HSE06 run on wurtzite AlN in P6₃mc, Re_Al defect, charge -1, spin 5/2, about C3v symmetry, nucleus: Re with 4 N at 2.09 to 2.15 Å, part of the defect and with the most spin (remark: transition-metal guests' couplings missed their lab check; the orbital term is left out, and may be large) finished: axial ¹⁸⁷Re hyperfine coupling b (A∥ = a + 2b) = -0.09 MHz
PBEsol on HSE06 geometries run on 4H-SiC, Re_Si defect, 4H polytype, charge +1, spin 1, on the quasi-cubic site of Si, about C3v symmetry, nucleus: Re with 4 C at 1.97 to 1.99 Å, part of the defect and with the most spin (remark: transition-metal guests' couplings missed their lab check; the orbital term is left out, and may be large) finished: axial ¹⁸⁷Re hyperfine coupling b (A∥ = a + 2b) = 15.3 MHz